Simulation summary

SiCN model cluster Si(OH)₃-NHSi(CH₃)₃ at the first transition state of its silicon–nitrogen bond cleavage by HF in aqueous medium, 3 further explicit waters, etchant at 1 mol/L, associative path; at this point: Si-F forms by B3LYP-D4/C-PCM → Si-N distance (bond to the leaving group) 1.863 Å, magnitude of the imaginary frequency 183 cm-1, Si-F distance (forming bond) 2.327 Å, angle between the forming bond and the bond to the leaving group 179 degrees
second transition state in the aqueous cleavage of the Si-N bond of Si(NH2)2F-NHSiH3 (a cluster model of silicon nitride) by HF2⁻ with NH4⁺, 3 further explicit waters, etchant at 1 mol/L, its parts already together, associative path; at this point: H transfer by B3LYP-D4/C-PCM → Si-N distance (bond to the leaving group) 1.709 Å, magnitude of the imaginary frequency 1063 cm-1
the first transition state in the aqueous cleavage of the Si-N bond of Si(NH2)3-NH2 (a cluster model of silicon nitride) by NH2O⁻, 3 further explicit waters, etchant at 1 mol/L, associative path; at this point: Si-O forms by B3LYP-D4/C-PCM → Si-N distance (bond to the leaving group) 1.729 Å, magnitude of the imaginary frequency 68 cm-1, Si-O distance (forming bond) 2.551 Å, angle between the forming bond and the bond to the leaving group 79 degrees
third intermediate in the aqueous cleavage of the Si-N bond of Si(NH2)2(OH)-NHSiH3 (a cluster model of silicon nitride) by HF, 3 further explicit waters, etchant at 1 mol/L, associative path; at this point: adduct by B3LYP-D4/C-PCM → Si-N distance (bond to the leaving group) 1.735 Å
second intermediate in the aqueous cleavage of the Si-N bond of Si(NH2)3-NH2 (a cluster model of silicon nitride) by HF with acetic acid, 3 further explicit waters, etchant at 1 mol/L, its parts already together, associative path; at this point: adduct by B3LYP-D4/C-PCM → Si-N distance (bond to the leaving group) 1.867 Å, Si-F distance (new bond) 1.703 Å, angle between the new bond and the bond to the leaving group 88 degrees
second intermediate in the aqueous cleavage of the Si-N bond of Si(NH2)2-NH in the ring Si(NH2)2NH(SiH2NH)2 (a cluster model of silicon nitride) by H3PO4, 3 further explicit waters, etchant at 1 mol/L, associative path; at this point: adduct by B3LYP-D4/C-PCM → Si-N distance (bond to the leaving group) 1.991 Å, Si-O distance (new bond) 1.672 Å, angle between the new bond and the bond to the leaving group 86 degrees
the third transition state in the aqueous cleavage of the Si-N bond of Si(NH2)F2-NHSiH3 (a cluster model of silicon nitride) by water, 3 further explicit waters, in pure water, associative path; at this point: 2 H transfers by B3LYP-D4/C-PCM → Si-N distance (bond to the leaving group) 1.729 Å, magnitude of the imaginary frequency 723 cm-1
the second intermediate in the aqueous cleavage of the Si-N bond of Si(NHSiH3)2(NH2)-NH2 (a cluster model of silicon nitride) by HF with H3O⁺, 3 further explicit waters, etchant at 1 mol/L, its parts already together, associative path; at this point: adduct by B3LYP-D4/C-PCM → Si-N distance (bond to the leaving group) 1.963 Å, Si-F distance (new bond) 1.717 Å, angle between the new bond and the bond to the leaving group 176 degrees
the second transition state in the aqueous cleavage of the Si-N bond of Si(NHSiH3)(NH2)2-NH2 (a cluster model of silicon nitride) by F⁻, 3 further explicit waters, etchant at 1 mol/L, associative path; at this point: H transfer by B3LYP-D4/C-PCM → Si-N distance (bond to the leaving group) 1.899 Å, magnitude of the imaginary frequency 1050 cm-1
fifth intermediate in the aqueous cleavage of the Si-N bond of Si(OSiH3)(NH2)2-NHSiH3 (a cluster model of silicon oxynitride) by HF with H3O⁺, 3 further explicit waters, etchant at 1 mol/L, its parts already together, associative path; at this point: adduct by B3LYP-D4/C-PCM → Si-N distance (bond to the leaving group) 1.943 Å, Si-F distance (new bond) 1.698 Å, angle between the new bond and the bond to the leaving group 179 degrees
first intermediate in the aqueous cleavage of the Si-N bond of Si(CH3)(NH2)2-NHSiH3 (a cluster model of SiCN) by water (helped by H3PO4), 3 further explicit waters, etchant at 1 mol/L, associative path; at this point: adduct by B3LYP-D4/C-PCM → Si-N distance (bond to the leaving group) 1.763 Å, Si-O distance (new bond) 1.936 Å, angle between the new bond and the bond to the leaving group 85 degrees
INT2 on the aqueous-phase pathway for Si–N bond breaking by HF in the Si(NH₂)(OH)₂-N(SiH₃)₂ cluster model of silicon nitride, 3 further explicit waters, etchant at 1 mol/L, associative path; at this point: adduct by B3LYP-D4/C-PCM → Si-N distance (bond to the leaving group) 1.983 Å, Si-F distance (new bond) 1.646 Å, angle between the new bond and the bond to the leaving group 86 degrees